First-principles data

tetragonal Pd$_{4}$AuGaP [#123] was studied in r²SCAN-L, where its computed band gap equals 0.0 eV.